First-principles data

With GGA-PBEsol, we obtain for TaB4 (P6_3/mmc) an enthalpy of formation of -0.26 eV/atom. Calculations on Sr2ZnO2Cl2 (C2/m) with r2SCAN+D3(BJ)-ATM yield an enthalpy of formation of -2.60 eV/atom.